At the r2SCAN+rVV10 with HSE06 band edges level, TiN(001) on Zr-ended CaZrO3(010) (orthorhombic perovskite structure) shows an electron barrier of 1.40 eV.
At the r2SCAN+rVV10 with HSE06 band edges level, the Y(0001)/ML Sb2Te3 contact (remark: the sheet didn't stay whole; this method failed a lab check: a barrier's change between two contacts, against spectra) shows an electron barrier of 0.0997 eV and a hole barrier of 0.634 eV.
At the r2SCAN+rVV10 with HSE06 band edges level, Fm-3m Cu(100) on I41/a CaMoO4(001) (remark: this method failed a lab check: a barrier's change between two metals on one substrate) shows an electron barrier of 0.405 eV and a hole barrier of 4.41 eV.
At the r2SCAN with hybrid band edges level, GaN with an amorphous Al0.8Ca0.2O1.4 overlayer (remark: a learned potential made the glass; this method failed a lab check: barrier for electrons) shows an electron barrier of 2.54 eV.